Computed values

A neutral N interstitial in rhombohedral C1 Nb2 O1 (R-3m, #166) (supercell size: 28 atoms, reference: pure elements) was studied in MACE-MPA-0 (machine-learned potential), where its formation energy equals -0.07 eV.

monoclinic Ni3 Te2(010) (P2<sub>1</sub>/m, #11) (d<sub>slab</sub> = 3.8 Å) was studied in PBE, where its work function equals 4.65 eV.

zinc-blende cadmium selenide(110) (F-43m, #216) (d<sub>slab</sub> = 6.6 Å) was studied in PBE, where its surface energy equals 0.30 J/m2.

tetragonal Cu2 Pb1 S4 Zn1 (I-4, #82) was studied in r2SCAN, where its density of states within about 0.2 eV of the Fermi level equals 0.309 states/eV per atom.

orthorhombic titanium orthosilicate(010) (Cmmm, #65) (d<sub>slab</sub> = 9.4 Å) was studied in PBE, where its calculated smallest direct gap equals 0.585 eV.

Within MS2, a (001) thin film of lead selenide (about 9 Å thick, with strontium in place of the outermost lead) is found to have an electron affinity of 2.72 eV.

tetragonal Co2 Hf1 Si2(100) (I4/mmm, #139) (d<sub>slab</sub> = 7.4 Å) was studied in PW91, where its work function equals 4.34 eV.

Within r2SCAN+D3(BJ), a 2D sheet of monoclinic ordered Sb<sub>2</sub>Se<sub>0.5</sub>Te<sub>2.5</sub> (P2/m, #10) (3-layer stack) is found to have a mean electron effective mass of 0.10 m_e.

tetragonal Cu1 Ta1 Zr1(100) (I4mm, #107) (d<sub>slab</sub> = 8.6 Å) was studied in r2SCAN+SOC, where its density of states within about 0.2 eV of the Fermi level equals 0.931 states/eV per atom.

Within LDA, a neutral Ba monovacancy in cubic Ba2 O6 Sn1 Ti1 (Fm-3m, #225) (periodic cell with 30 atoms) (remark: doubtful: the moment doesn't fit the electron count, so bands are partly filled on this k-mesh) is found to have a net spin moment of the cell of 0.823 μB and a largest spin moment on one atom of 0.061 μB.

Within PBE, trigonal Al1 B1 N2(11-20) (P3m1, #156) (d<sub>slab</sub> = 8.6 Å) is found to have a calculated smallest direct gap of 2.784 eV.

A 2D sheet of Bi3 Sb1 Se6 was studied in HSE06 (remark: doubtful), where its ionization energy equals 6.13 eV.